Simulation summary

- BH3 adsorbed on Pt(111): optB88-vdW//rev-vdW-DF2 (remark: the same calculation in rev-vdW-DF2 missed its lab check) adsorbate binding energy (negative = attractive) -2.08 eV